* F-terminated α-Al2O3(0001) (10.2 F/nm²), ligand transfer F* + AlCl(CH3)2 → CH3* + AlFCl(CH3), which hands CH3 to a top Al atom (originally bonded to 2 O and 2 F), in-plane supercell area: 1.37 nm2: ωB97M-V//r2SCAN+rVV10 (remark: r2SCAN+rVV10 missed its lab check on barriers; a higher saddle may lie on the way; a more strongly bound state lies off this path; the starting site has a lower form) overall energy barrier, desorption included (largest energy rise from any state to any later state) 1.33 eV
* nitrogen outdiffusion at the ruthenium (10-10) surface, N coverage 4.3 atoms/nm² (3 per cell), most weakly bound atom moving from its most stable subsurface site (depth ≤ 2.15 Å) to its most stable surface site, the rest staying adsorbed: rev-vdW-DF2 (remark: not checked against measurements) Ea (overall, without ZPE) 0.05 eV, change in the energy barrier on including zero-point energy -0.01 eV, attempt frequency ν0 (T = 300 °C) 6.2e+12 s⁻¹